La3MnBi5 (space group #193) | r²SCAN+rVV10 | B0 56 GPa
Ba2Cu3O5 (space group #65) | r²SCAN shifted to the HSE06 gap | theoretical optical absorption onset relative to Eg 0.59 eV | threshold energy for direct absorption of 10 per micrometer 2.99 eV | absorption coefficient at 589 nm from direct transitions 0.00 per μm | theoretical maximum power conversion efficiency of a 0.5 μm thick solar cell from direct absorption 3.8 %
Ti3CrIn2C2 (space group #156) | DFT (r2SCAN) | In 5p PDOS per atom integrated over occupied states 2.3 | centroid of the occupied In 5p PDOS (EF = 0) -2.97 eV | C 2p PDOS per atom integrated over occupied states 3.4 | centroid of the occupied C 2p PDOS (EF = 0) -3.74 eV
K2TeO2F4 (space group #87) | DFT (r2SCAN) | EFG Vzz (K) 0.31 ×10²¹ V/m² | EFG asymmetry parameter η at the K site 0.00 | size of the K NMR quadrupolar coupling CQ 0.455 MHz | K NQR frequency ν_NQR (highest line) 0.228 MHz | EFG Vzz (Te) -49.2 ×10²¹ V/m² | EFG asymmetry parameter η at the Te site 0.00
ScHfCuZn (space group #99) | DFT (r2SCAN) | intraband plasma frequency 3.48 eV | RMS Fermi velocity 3.19 ×10⁵ m/s | product of electrical resistivity ρ and carrier mean free path λ 14.4 ×10⁻¹⁶ Ω m² | lowest Drude plasma frequency 3.28 eV | maximum plasma frequency 3.86 eV | best-axis ρλ 11.2 ×10⁻¹⁶ Ω m²
RbTl2VBr6 (space group #148) | hybrid DFT (HSE06) | theoretical energy gap 2.50 eV
9R elemental sodium | DFT (r2SCAN) | electronic DOS at the Fermi energy 0.45 per eV per atom
Li2ScBr5 (space group #8) | hybrid DFT (HSE06) | theoretical energy gap 4.62 eV
Y4Ir3Ag (space group #123) | DFT (r2SCAN) | magnetization M 0.00 μB per atom
Cs2LiLaI6 (space group P-3m1) | r²SCAN+rVV10 shifted to the HSE06 gap | long-wavelength limit of the optical refractive index n∞ 1.95 | electronic contribution to the dielectric constant 3.80 | RI at 589 nm 2.02 | long-wavelength birefringence 0.014 | birefringence at a wavelength of 589 nm 0.016 | Abbe number 18
CrSnSbO6 (space group #163) | r²SCAN+U | electron DOS effective mass 0.32 m₀ | NC (300 K) 4.6e+18 cm⁻³ | energy of the next same-spin conduction band above the lowest conduction band 1.46 eV | valence-band hole effective mass 4.1 m₀ | hole density-of-states effective mass 5.2 m₀ | effective density of states in the valence band at 300 K 3e+20 cm⁻³
Ca2MgRh5Si2 (space group #127) | DFT (r2SCAN) | EFG Vzz (Ca) 3.34 ×10²¹ V/m² | EFG asymmetry parameter η at the Ca site 0.55 | size of the Ca NMR quadrupolar coupling CQ 3.29 MHz | Ca NQR frequency ν_NQR (highest line) 0.683 MHz | EFG Vzz (Mg) 0.06 ×10²¹ V/m² | EFG asymmetry parameter η at the Mg site 0.00